First-principles data

Task: estimate the DFT (r2SCAN) result for the (111) facet of La5CuAg4 [P4/mmm, tetragonal].
Answer: surface energy σ 0.9 J m⁻²

Q: What does r²SCAN+rVV10 give for the (001) surface of Ag2MgSiS4 [I-42m]?
A: The surface energy σ is 0.5 J m⁻².

Task: estimate the DFT (r2SCAN) result for the (100) facet of Sr16TiGe15O48 [Fm-3m, cubic] (remark: may be polar).
Answer: surface energy σ 1.3 J m⁻²

Task: estimate the DFT (r2SCAN) result for the (331) facet of MgZn3S4 [P-43m, cubic].
Answer: surface energy σ 0.8 J m⁻²

Q: What does r²SCAN+rVV10 give for the (310) surface of Ti4ZnBi2 [I4/mcm]?
A: The surface energy σ is 1.4 J m⁻².

Q: What does r²SCAN+rVV10 give for the (12-1) facet of C2HN7O6 [P21/c, monoclinic]?
A: The surface energy σ is 0.2 J m⁻².

Task: estimate the DFT (r2SCAN) result for the (103) facet of Cu7AuP8N16 [I-4, tetragonal] (remark: may be polar).
Answer: surface energy σ 1.4 J m⁻²

Q: What does r²SCAN+U give for the (103) surface of CuCr2O4 [I41/amd] (remark: may be polar)?
A: The surface energy σ is 1.5 J m⁻².

Q: What does DFT (r2SCAN) give for the (111) facet of W3Al [Pm-3n, cubic]?
A: The surface energy σ is 3.4 J m⁻².

Task: estimate the r²SCAN+rVV10 result for the (10-17) facet of Sc16O15 [R-3m, rhombohedral].
Answer: surface energy σ 1.4 J m⁻²

Task: estimate the DFT (r2SCAN) result for the (11-20) surface of Ba24Zr5ReO36 [P-3].
Answer: surface energy σ 0.7 J m⁻²

Task: estimate the DFT (r2SCAN) result for the (100) facet of AgGe15Te8Se8 [P1, triclinic].
Answer: surface energy σ 0.3 J m⁻²

Q: What does DFT (r2SCAN) give for the (10-12) facet of Zr2TiN3 [P-3m1, trigonal]?
A: The surface energy σ is 1.5 J m⁻².

Q: What does DFT (r2SCAN) give for the (121) facet of Dy2Ni3Si5 [Ibam, orthorhombic] (nonmagnetic calculation)?
A: The surface energy σ is 1.6 J m⁻².

Task: estimate the DFT (r2SCAN) result for the (101) facet of CoGa3 [P42/mnm, tetragonal] (nonmagnetic calculation).
Answer: surface energy σ 1.2 J m⁻²

Task: estimate the r²SCAN+rVV10 result for the (10-14) facet of ScTaC2 [R-3m, rhombohedral].
Answer: surface energy σ 1.9 J m⁻²

Task: estimate the r²SCAN+rVV10 result for the (121) facet of Cs3TlBi2 [Ibam, orthorhombic].
Answer: surface energy σ 0.2 J m⁻²

Q: What does DFT (r2SCAN) give for the (01-12) facet of LaBiO3 [R3c, rhombohedral] (remark: may be polar)?
A: The surface energy σ is 0.7 J m⁻².

Task: estimate the r²SCAN+rVV10 result for the (31-1) surface of Cs2Mg3SnP4 [Cm].
Answer: surface energy σ 0.5 J m⁻²

Task: estimate the r²SCAN+rVV10 result for the (101) facet of stannite CuZn2GaSe4 [I-42m, tetragonal].
Answer: surface energy σ 0.7 J m⁻²

Q: What does DFT (r2SCAN) give for the (221) surface of BaZn [Pm-3m] (remark: perhaps lowered by a distortion)?
A: The surface energy σ is 0.5 J m⁻².

Q: What does DFT (r2SCAN) give for the (010) facet of Ti3Ru [Immm, orthorhombic]?
A: The surface energy σ is 2.2 J m⁻².

Q: What does r²SCAN+rVV10 give for the (201) facet of Ba2SnSb3 [Pnma, orthorhombic]?
A: The surface energy σ is 0.5 J m⁻².

Q: What does DFT (r2SCAN) give for the (111) facet of MnCo5Al4 [P4/mmm, tetragonal]?
A: The surface energy σ is 2.5 J m⁻².

Q: What does DFT (r2SCAN) give for the (111) facet of LiCu2As2 [C2/m, monoclinic]?
A: The surface energy σ is 0.5 J m⁻².

Task: estimate the DFT (r2SCAN) result for the (101) facet of Mn5Co6Ga [Immm, orthorhombic].
Answer: surface energy σ 2.3 J m⁻²

Task: estimate the DFT (r2SCAN) result for the (201) facet of Ba16Cu31InO32 [C2/m, monoclinic].
Answer: surface energy σ 0.7 J m⁻²

Task: estimate the DFT (r2SCAN) result for the (001) facet of LaCCl [C2/m, monoclinic].
Answer: surface energy σ 0.0 J m⁻²

Task: estimate the DFT (r2SCAN) result for the (20-21) facet of UCoGa [P-62m, hexagonal].
Answer: surface energy σ 1.6 J m⁻²

Q: What does DFT (r2SCAN) give for the (110) facet of Tc5Si3 [I4/mcm, tetragonal]?
A: The surface energy σ is 2.3 J m⁻².

Task: estimate the DFT (r2SCAN) result for the (001) facet of Ta5Ru [C2/m, monoclinic].
Answer: surface energy σ 2.9 J m⁻²

Task: estimate the DFT (r2SCAN) result for the (110) surface of Sr24Hf5MoO36 [P-3].
Answer: surface energy σ 0.9 J m⁻²